Calculated properties

ωB97M-V//ωB97X-D3(BJ) gives the gas-phase dissociative ionization e⁻ + Ni(MeCp)(allyl) → Ni(MeCp)⁺ + allyl + 2 e⁻ (remark: not checked against measurements; the double hybrid and the other functionals disagree; a ground state's spin is unsure) a thermochemical threshold at 0 K of 9.61 eV.
r²SCAN+rVV10 gives a shorted capacitor of tetragonal (P4mm) BaTiO3 (001) between Co-ended CoAl(001) electrodes (16 cation planes thick, ending in TiO2 below and BaO above, CsCl-type CoAl strained to fit the film, abrupt single-domain model, polarized away from the top interface, planes counted from the interface that the polarization points away from) (remark: not checked against measurements) an average cation Bader charge in cation layer 13 of 1.56 e, an average cation Bader charge in cation layer 14 of 2.29 e, an average cation Bader charge in cation layer 15 of 1.57 e and an average cation Bader charge in cation layer 16 of 2.04 e.
r²SCAN+rVV10 gives a free-standing (001) film of 6 cation layers cut from monoclinic (P21/c) ZrO2 (with 2 × (O replaced by NH) on each face per 27 Å² cell) (remark: not checked against measurements) a mean nearest-neighbor cation–anion distance in cation layer 1 from the surface (two-face average) of 2.088 Å, a mean nearest-neighbor cation–anion distance in cation layer 2 from the surface (two-face average) of 2.146 Å and a mean nearest-neighbor cation–anion distance in cation layer 3 from the surface (two-face average) of 2.141 Å.
DFT-LDA predicts that HfO2 (polar orthorhombic Pca2₁) doped with Ba on 3.12% of the cation sublattice and charge-balanced by vacancies on 1.56% of O sites (biaxially strained (-1%) (111) film, single Hf31BaO63 SQS, coherent polarization reversal by exchange of the polar and nonpolar spacer layers) (remark: not checked against measurements) has an energy of the polarization-reversed state with respect to the starting state, for a fixed dopant arrangement of 39.7 meV per formula unit and a c-axis spontaneous polarization, half the polarization change on switching of 53.8 μC/cm2.